DFT results

formula & system & theory & remark & 0 K thermochemical threshold energy [eV] \\
\hline
gas-phase ion-pair formation e⁻ + TaCl2(OMe) → TaCl2⁻ + OCH3⁺ (rearranged) + e⁻ & - & ωB97M-V//ωB97X-D3(BJ) & not checked against measurements; spin-contaminated; a ground state's spin is unsure & 10.62 \\
the gas-phase dissociative electron attachment e⁻ + RhF2 → RhF + F⁻ & - & ωB97M-V//ωB97X-D3(BJ) & not checked against measurements & 0.98 \\
gas-phase dissociative ionization e⁻ + SnMe3(SiH3) → SnMe3⁺ + SiH3 + 2 e⁻ & - & CCSD(T)//ωB97X-D3(BJ) & not checked against measurements & 9.25 \\
gas-phase electron-impact dissociative ionization Cu(PH3) + e⁻ → PH3⁺ + Cu + 2e⁻ & - & r2SCAN-D4//ωB97X-D3(BJ) & not checked against measurements & 10.44 \\
dissociative electron attachment to gas-phase SbCl3(OH2) giving SbCl2(OH2)⁻ (a weakly bound complex of fragments) + Cl & - & CCSD(T)//ωB97X-D3(BJ) & not checked against measurements; a ground state's spin is unsure & 1.30 \\
electron-impact ion-pair formation from gas-phase TaClBr2 giving TaClBr⁺ and Br⁻ & - & PBE0-D3(BJ)//ωB97X-D3(BJ) & not checked against measurements; a ground state's spin is unsure & 8.48 \\
gas-phase dissociative electron attachment e⁻ + MoO2Cl(OtBu) → MoOCl(OtBu)⁻ + O & - & PBE0-D3(BJ)//ωB97X-D3(BJ) & not checked against measurements & 4.77 \\
the gas-phase ion-pair formation e⁻ + SnCl4(OMe2) → SnCl4⁻ + Me2O⁺ + e⁻ & - & PBE0-D3(BJ)//ωB97X-D3(BJ) & not checked against measurements & 7.42 \\
the gas-phase dissociative ionization e⁻ + RuO2Br2 → RuO2Br + Br⁺ + 2 e⁻ & - & ωB97M-V//ωB97X-D3(BJ) & not checked against measurements & 13.47 \\
gas-phase dissociative ionization e⁻ + C6H5I → C6H4I⁺ (SMILES Ic1[c]cccc1) + H + 2 e⁻ & parent molecule: iodobenzene & B2GP-PLYP-D3(BJ)//ωB97X-D3(BJ) & this method's mean absolute error is over its lab check's limit & 13.04 \\
gas-phase EI fragmentation pathway AlH(OH)2 + e⁻ → [AlH(OH)]⁺ + OH + 2e⁻ & - & CCSD(T)//ωB97X-D3(BJ) & not checked against measurements & 12.64 \\
gas-phase CO⁺ formation via e⁻ + GeH2(CO) → GeH2 + CO⁺ + 2e⁻ & - & ωB97M-V//ωB97X-D3(BJ) & not checked against measurements & 14.83 \\
gas-phase dissociative ionization e⁻ + InCl3(py) → InCl2(py) + Cl⁺ + 2 e⁻ & py: pyridine & ωB97M-V//ωB97X-D3(BJ) & not checked against measurements & 17.04 \\
gas-phase electron-impact dissociative ionization RuO2(OH)2 + e⁻ → O⁺ + RuO(OH)2 + 2e⁻ & - & ωB97M-V//ωB97X-D3(BJ) & not checked against measurements; a ground state's spin is unsure & 17.59 \\
gas-phase EI fragmentation pathway SiH3SiH + e⁻ → [SiH]⁺ + SiH3 + 2e⁻ & - & B2GP-PLYP-D3(BJ)//ωB97X-D3(BJ) & not checked against measurements & 10.43 \\
gas-phase dissociative electron attachment e⁻ + SiMe2(nPr) → SiMe2⁻ + nPr & - & ωB97M-V//ωB97X-D3(BJ) & not checked against measurements & 2.07 \\
gas-phase dissociative electron attachment e⁻ + PH(tBu) → PH⁻ + tBu & - & CCSD(T)//ωB97X-D3(BJ) & not checked against measurements & 1.63 \\
RhF⁺ + OH⁻ channel in the electron-impact ion-pair dissociation of gas-phase RhF(OH) & - & PBE0-D3(BJ)//ωB97X-D3(BJ) & not checked against measurements & 10.91 \\
Br atom elimination from AlBr3(C2H4) upon gas-phase electron capture to leave the AlBr2(C2H4)⁻ anion & - & B2GP-PLYP-D3(BJ)//ωB97X-D3(BJ) & not checked against measurements & 1.54 \\
gas-phase EI fragmentation pathway CrO2(OH)2 + e⁻ → [CrO2(OH)]⁺ + OH + 2e⁻ & - & ωB97M-V//ωB97X-D3(BJ) & not checked against measurements & 13.63 \\
F atom elimination from YF3 upon gas-phase electron capture to leave the YF2⁻ anion & - & CCSD(T)//ωB97X-D3(BJ) & not checked against measurements & 5.35 \\
electron-impact ion-pair formation from gas-phase MnO3 giving MnO2⁺ and O⁻ & - & ωB97M-V//ωB97X-D3(BJ) & not checked against measurements; unsure, as CCSD(T) disagrees; the double hybrid and the other functionals disagree; a ground state's spin is unsure & 12.30 \\
gas-phase dissociative ionization e⁻ + SnMe3(CH2tBu) → SnMe3 + CH2tBu⁺ (rearranged) + 2 e⁻ & - & ωB97M-V//ωB97X-D3(BJ) & not checked against measurements & 9.28 \\
the gas-phase ion-pair formation e⁻ + SnCp(OH) → Sn(OH)⁺ + Cp⁻ + e⁻ & - & B2GP-PLYP-D3(BJ)//ωB97X-D3(BJ) & not checked against measurements & 7.64 \\
gas-phase dissociative electron attachment e⁻ + SrMe2 → SrMe + CH3⁻ & - & PBE0-D3(BJ)//ωB97X-D3(BJ) & not checked against measurements & 1.96 \\
gas-phase ion-pair formation e⁻ + Hf(OMe)4(AsH3) → Hf(OMe)4⁻ + AsH3⁺ + e⁻ & - & B2GP-PLYP-D3(BJ)//ωB97X-D3(BJ) & not checked against measurements & 10.64 \\
gas-phase ion-pair formation e⁻ + AsH2(OEt) → AsH2⁻ + OEt⁺ (rearranged) + e⁻ & - & r2SCAN-D4//ωB97X-D3(BJ) & not checked against measurements & 7.86 \\
gas-phase dissociative electron attachment e⁻ + MgCl(OMe) → MgCl + OCH3⁻ & - & B2GP-PLYP-D3(BJ)//ωB97X-D3(BJ) & not checked against measurements & 2.53 \\
the gas-phase dissociative ionization e⁻ + BMeEt → BEt⁺ (rearranged) + CH3 + 2 e⁻ & - & B2GP-PLYP-D3(BJ)//ωB97X-D3(BJ) & not checked against measurements & 11.68 \\
gas-phase dissociative electron attachment e⁻ + SeHPh → SePh + H⁻ & - & B2GP-PLYP-D3(BJ)//ωB97X-D3(BJ) & not checked against measurements & 2.49 \\
the gas-phase ion-pair formation e⁻ + CHF3 → CHF2⁺ + F⁻ + e⁻ & - & PBE0-D3(BJ)//ωB97X-D3(BJ) & not checked against measurements & 10.85 \\
the gas-phase dissociative electron attachment e⁻ + WO2S → WO2⁻ + S & - & ωB97M-V//ωB97X-D3(BJ) & not checked against measurements & 2.13 \\